Computed values

tin(IV) selenide (No. 227) by r2SCAN+D3(BJ) => calculated energy gap 0.6 eV; vs measured: SnSe2 (P-3m1): band gap = 1.0 eV (n-type)